First-principles data

HSE06 predicts that an O vacancy with added 2 F near the interface of SiO2 on Si0.75Ge0.25(001) strained to Si (5.6 Å into the amorphous SiO2 from interface 1) (remark: one site in one model; shallow levels aren't counted; its depth differs with its charge) has a stable charge state q for E$_F$ anywhere in the Si$_{0.75}$Ge$_{0.25}$ band gap of 0.00 e.